optB88-vdW//rev-vdW-DF2 run on NbF5(ads) on NbSi2(10-12) (Si-term., 6.5 CH3/nm² preadsorbed), 1.53 nm² cell (remark: the same calculation in rev-vdW-DF2 missed its lab check on clean surfaces; the surface itself rearranges; an adsorbed state may be short-lived; may include a further rebuilding of the surface) finished: adsorbate binding energy (negative = attractive) = -0.61 eV
r²SCAN+rVV10 run on SiMe2Cl2 adsorbed on Si(111), with one H on each top Si atom, coverage 0.87 per nm², intact (remark: not checked against measurements) finished: electronic adsorption energy ΔE_ads, exothermic negative = -0.27 eV